Simulation summary

Compound & Symmetry & Case & Method & Result \\
\hline
orthorhombic ZnFe2O3 & F222 & - & r2SCAN+U & bulk modulus 126 GPa \\
HfTaN2 & R-3m & - & DFT-r2SCAN & reflectance difference between polarizations at 633 nm 5 points; imaginary part of the interband dielectric function averaged over 800–2500 nm 28.8; mean absorption cross section per unit volume of a small sphere in water at wavelengths from 700 to 1350 nm 1.1 μm² per μm³; mean absorption cross section per unit volume of a small sphere in water at wavelengths from 400 to 700 nm 15.4 μm² per μm³ \\
tetragonal MgZnTe2 & I-42d & wavelength: 355, thickness: 2000, diameter: 80, bias: 5, gap: HSE06, bands: semilocal & AMSET (on r2SCAN's bands) & electron drift mobility in the photodiode 329.5 cm² V⁻¹ s⁻¹; mobility μ_p of holes in the photodiode material 39.3 cm² V⁻¹ s⁻¹ \\
trigonal YZrONS & P-3m1 & - & DFT-r2SCAN & modulus of elasticity in shear 76 GPa; tensile modulus 194 GPa \\
orthorhombic mercury(II) bromide iodide & Cmc21 & - & r2SCAN+rVV10 & density 6.35 g/cm^3; decomposition energy (negative if stable) 7 meV/atom; atomisation energy per atom 1.66 eV atom⁻¹ \\
Mg2ZnS3 & Cc & - & DFT-HSE06 & computed band gap 4.12 eV \\
Li5SiSb4 & C2/m & (001) surface, another cut & DFT-r2SCAN & γ_surf 0.37 J/m² \\
monoclinic Na4Tl4Al6Si6O24BrF & P2 & - & DFT-r2SCAN & mean atomic volume 16.0 Å³ per atom \\